compound; space group; system; method; remark; result
hafnium mononitride; Fm3̄m; isolated [111] wire in vacuum, 0.43 nm in diameter,, 10-atom Hf₅N₅ repeat unit; PBEsol on rescaled r2SCAN geometries; -; "largest local magnetic moment on any atom 0.19 μB; lowest signed atom-resolved magnetic moment (positive along the largest moment) -0.02 μB; net magnetic moment per 10-atom cell (sum of atomic moments) 0.60 μB"
gas-phase protonolysis TS for In(CH₃)₂(OH) + H₂O → In(CH₃)(OH)₂ + CH₄; -; singlet PES; ωB97X-D3(BJ); -; "bond-forming H···C distance 1.42 Å; Mayer bond order of the developing hydrogen–carbon bond 0.47"
Ga_As substitutional defect near the Al₂O₃/In₀.₅Ga₀.₅As(001) interface (cation-terminated In₀.₅Ga₀.₅As face); -; 8.0 Å deep in In₀.₅Ga₀.₅As, measured from interface 1 (upper cation-terminated (001) face of In₀.₅Ga₀.₅As against Al₂O₃), 2 Ga + 2 In neighbours; HSE06 hybrid DFT; one site in one model; "net magnetic moment (spin only) in charge state +2 0.00 μB; shortest bond length of the Ga atom, to Ga, charge state +2 2.423 Å; Q(Ga) from IAO analysis, charge state +2 0.04 e"
fivefold site of GaF₃(011̄2); -; reaction Ga(THF)* + 3 F* → Ga vacancy + GaF3(THF)(g) at a top Ga atom (originally bonded to 5 F), 2.01 nm² surface cell; r2SCAN+rVV10; not checked against measurements; desorption energy (E_des) of the etch product 5.20 eV
the reaction Co(tmeda)Cl2* → CoCl2* + tmeda* on Si-terminated CoSi2(111) precovered with 2.7 N(CH3)2 per nm²; -; 1.49 nm² cell, tmeda: tetramethylethylenediamine; r2SCAN+rVV10//rev-vdW-DF2; "the same calculation in rev-vdW-DF2 missed its lab check on clean surfaces' barriers; a bond is so stretched that an adsorbate may be little more than its pieces; includes a transfer of charge that depends on the cell, and is probably overstated; DFT didn't follow the whole path; further bonds break past the saddle"; intrinsic activation energy of the surface step, from the adsorbed reactant 1.41 eV
silicon carbide; P6₃mc; C on the Si sublattice at the C-terminated core of the Frank partial dislocation of vacancy character, 4H polytype, b = 1/4[0001], line direction ⟨11-20⟩, fault plane (0001), lowest-energy core found, one defect every 12.3 Å along the line; dielectric-dependent r2SCAN hybrid on r2SCAN geometries; the same calculation in r2SCAN missed its lab check in Si; defect–dislocation interaction energy at defect charge q = 0, with attraction counted as positive 2.10 eV
amorphous In-Ga-Zn oxide (In:Ga:Zn = 1:4:1); -; "In atom (with a share of the trapped electrons; neighbours O at 2.20, 2.22, 2.26, 2.30 and 2.43 Å; nearest metal Ga at 2.76 Å; 2.92 Å from the defect) at interstitial H (charge -1; as a hydroxyl; nearest metals Ga at 2.4 Å, Zn at 2.4 Å, Ga at 2.5 Å, Ga at 2.5 Å and In at 2.8 Å)"; r2SCAN meta-GGA; "such values missed their lab check, which had only other elements; a learned potential made the glass; metals trap two of the electrons, and in HSE06 such forms are almost never as stable as charge +1"; "¹¹⁵In nuclear quadrupole coupling constant (C_Q) -238 MHz; quadrupole asymmetry parameter η 0.52"
the reaction Ru(CH3C(CH)C(CH2)CH3)(CO)3* → Ru(CO)3* + CH3C(CH)C(CH2)CH3* on Ru(0001); -; -; harmonic transition-state theory on rev-vdW-DF2; "this method missed its lab check on barriers; a ligand is bound by another atom than usual"; lg(k_rev/s⁻¹) at 300 °C, site-normalised, unit coverages 7.2
a-InGaZnO (In:Ga:Zn = 3:1:1); -; In atom (bonded to 6 O at 2.12 to 2.30 Å), defect-free quenched configuration #8; r2SCAN meta-GGA; "such values missed their lab check, which had only other elements; a learned potential made the glass"; "¹¹⁵In nuclear quadrupole coupling constant (C_Q) 222 MHz; quadrupole asymmetry parameter η 0.42"
first intermediate in the aqueous cleavage of the Si-Si bond of Si(OH)3-Si(GeH3)3 (a cluster model of SiGe) by OH⁻; -; "3 further explicit waters, etchant at 1 mol/L, associative path; at this point: adduct"; B3LYP-D4/C-PCM; -; Si-Si bond distance (bond to the leaving group) 2.376 Å
(100) surface of Si₀.₅Ge₀.₅ in the 2×1 reconstruction with one H at each end of every dimer; -; etch step H2O2(g) → H2O (near the surface, with no covalent bond to it) + O (on the site's neighbour Ge and a further Ge), with the surface's Ge-Ge parted (the first reaction of H2O2 near the Si-Ge back bond of (*Ge)(*GeH)(*Si)SiH), near the site: one Ge that starts bonded to Si at 2.40, Ge at 2.43, Ge at 2.45 and Ge at 2.45 Å, 1.22 nm² cell; RPBE//r2SCAN+rVV10; "not checked against measurements; one random arrangement of the alloy"; E_ads of the reactant (negative if bound) 0.09 eV
amorphous SiO2 with 4.1 OH per nm²; -; "etch step (*O)SiF3 + HCl(g) + NH3(g) → *OH + NH3(g) + SiClF3(g) (HCl breaking the last Si-O back bond, with NH3 as the proton's relay; once the site has reacted with 2 HF), at the Si that starts bonded to F at 1.56, F at 1.57, F at 1.57 and O at 1.60 Å, whose 1.60 Å bond breaks, 1.45 nm² cell"; RPBE//r2SCAN+rVV10; "not checked against measurements; a proton is already shared or passed in the adsorbed state; one patch of a glass that a learned potential made; one site of one small amorphous model; the surface is metastable, as it has a lower form"; E_coads (both molecules before reaction, negative when bound) -0.76 eV
a-InGaZnO (In:Ga:Zn = 2:3:1); -; "O atom (bonded to 1 In, 1 Ga and 1 Zn; 3.94 Å from the defect) at an O vacancy (charge 0; the missing O was bonded to 1 In and 2 Ga; nearest metals Ga at 1.7 Å, Ga at 1.8 Å, In at 2.6 Å, In at 3.2 Å and Zn at 3.5 Å)"; r2SCAN meta-GGA; "not checked against measurements; a learned potential made the glass; with the core hole its sign may differ"; "initial-state O 1s core-level binding energy shift relative to the O average in the defect-free film 0.20 eV; O 1s BE shift (initial state only, same atom, defective minus pristine) 0.03 eV"
β-Si₃N₄(0001) slab whose surface carries 6.0 F atoms and 6.0 NH species per nm²; -; "etch step (*N)2SiF2 + Cl(g) → (*N)SiClF2 + *N• (Cl• breaking the Si-N back bond, from the Si side; once the site has reacted with 1 HF; the site also has a dative bond to *NH2), 1.50 nm² surface cell"; r2SCAN+rVV10; "this method missed its lab check on barriers; any barrier to the etchant's arrival is left out; semilocal DFT tends to lower or remove radicals' barriers; the saddle covers only a later part of the step; the saddle may be that of another motion; without the halogen atom's spin-orbit coupling"; TS energy relative to separated reactants -0.23 eV
monoclinic zirconium dioxide; -; defect pair of a F substitutional on O and a La substitutional on Zr, defect charge 0, O site with CN = 3, host d(O–Zr) = 2.05–2.16 Å; r2SCAN meta-GGA; -; "net atomic charge from Bader analysis for one O atom 2.2 Å from the center of the defect -1.30 e; net atomic charge from Bader analysis for one O atom 2.3 Å from the center of the defect -1.36 e; net atomic charge from Bader analysis for one O atom 2.4 Å from the center of the defect -1.29 e; net atomic charge from Bader analysis for one O atom 2.6 Å from the center of the defect -1.35 e; net atomic charge from Bader analysis for one Zr atom 2.7 Å from the center of the defect 2.65 e; net atomic charge from Bader analysis for one Zr atom 2.8 Å from the center of the defect 2.67 e"
ZnF₂(110) facet; -; ligand transfer F* + SiBr4 → Br* + SiFBr3, which hands Br to a top Zn atom (originally bonded to 5 F), 1.65 nm² surface cell; r2SCAN+rVV10; not checked against measurements; "ΔE of the deepest bound state found vs. the separated reactants -1.86 eV; ΔE (most strongly bound state found → separated products) 0.90 eV"
RuSi; Pm-3m; interstitial Ar, most stable site, Ar takes a site of Si and pushes that atom out, Ar next to 8 Ru and 7 Si, host Si displaced off the lattice sites, Ar taken from Ar gas; r2SCAN+rVV10 on rescaled r2SCAN geometries; "not checked against measurements; the small cell strains the interstitial, raising its energy"; "solution energy without ZPE correction 13.51 eV; ZPE-corrected solution energy (ZPE from r2SCAN) 13.56 eV"
gaseous ScCl3(NMe3); -; name: trichloro(trimethylamine)scandium; G0W0@ωB97X-D3(BJ)//ωB97X-D3(BJ); not checked against measurements; "electron binding energy of occupied level 13, numbered downward from the highest with degenerate levels taken together 23.7 eV; electron binding energy of occupied level 14, numbered downward from the highest with degenerate levels taken together 24.3 eV; electron binding energy of occupied level 15, numbered downward from the highest with degenerate levels taken together 30.3 eV; electron binding energy of occupied level 16, numbered downward from the highest with degenerate levels taken together 39.5 eV"
gaseous BMe2(PH3); -; name: dimethyl(phosphine)boron; G0W0@ωB97X-D3(BJ)//ωB97X-D3(BJ); not checked against measurements; "electron binding energy of occupied level 13, numbered downward from the highest with degenerate levels taken together 15.7 eV; electron binding energy of occupied level 14, numbered downward from the highest with degenerate levels taken together 21.6 eV; electron binding energy of occupied level 15, numbered downward from the highest with degenerate levels taken together 21.6 eV; electron binding energy of occupied level 16, numbered downward from the highest with degenerate levels taken together 22.6 eV"
zinc-blende GaSb; F-43m; interstitial B, in the lowest form on its migration path; r2SCAN meta-GGA; "a rival form or path lies close; not checked against measurements"; "relaxation volume in charge state +1 with the Fermi level at the valence band maximum 14.2 Å^3; relaxation volume at charge +1, Fermi level at the bottom of the conduction band 36.8 Å^3"
nickel; Fm3̄m; Ag–vacancy pair, minimum-energy geometry along the jump path; DFT (PBEsol); the same calculation in RPBE missed its lab check; V_rel 2.4 Å^3
Ta(NH3)Cp(CO)4 adsorbed on N-terminated ε-TaN(10-11); -; -; RPBE//rev-vdW-DF2; the same calculation in rev-vdW-DF2 missed its lab check; energy of formation from Ta(s), CH₄(g), H₂O(g), NH₃(g) and H₂(g) 12.96 eV
Rh(EtCp)(chd) adsorbed on Rh(211) precovered with 7.3 CO per nm²; -; 1.78 nm² cell, chd: 1,3-cyclohexadiene; optB88-vdW//rev-vdW-DF2; the same calculation in rev-vdW-DF2 missed its lab check on clean surfaces; adsorption energy ΔE_ads (exothermic negative) -2.83 eV
gas-phase dissociative electron attachment e⁻ + Ti(NCO)(NMe2)3 → Ti(NCO)(NMe2)2⁻ + NMe2; -; -; ωB97M-V//ωB97X-D3(BJ); not checked against measurements; thermochemical threshold Eth(0 K) 2.54 eV